Computed values

| Compound | Case | Method | Bader charge of the reacting O atom at the transition state [e] | Bader charge of the reacting Fe atom at the transition state [e] | Bader charge of the reacting C atom at the transition state [e] |
|---|---|---|---|---|---|
| hydroxylated (-111) surface of monoclinic HfO₂, bearing 2.3 terminal and 2.3 bridging OH groups per square nanometre | reaction Fe(CO)5 → Fe(CO)4* + CO (neutral ligand's displacement), in-plane supercell area 1.31 nm² | r2SCAN+rVV10 | -1.33 | 0.94 | 0.81 |